First-principles data

At the HSE06 on r²SCAN geometries level, Mn substituting for Ga at a mixed (a+c) threading dislocation in gallium(III) nitride in P6$_{3}$mc (1/3⟨11-23⟩(1$\bar{1}$00) slip system, dislocation line along [0001], lowest-energy core configuration found, 1 defect per 10.4 Å of dislocation length) (remark: not checked against measurements) shows a ground-state charge of the core-segregated defect with E$_{F}$ at the middle of the band gap of 0.00 e, an equilibrium charge state q in the bulk for E$_{F}$ = E$_{VBM}$ + E$_{g}$/2 of 0.00 e, a core-site defect level (+2/0) above bulk E$_{v}$ of 1.09 eV, a core-site defect level (0/-1) above bulk E$_{v}$ of 2.08 eV, a (+2/+1) transition level above the bulk valence band maximum for the defect in bulk material of 0.45 eV and a (+1/0) transition level above the bulk valence band maximum for the defect in bulk material of 0.85 eV.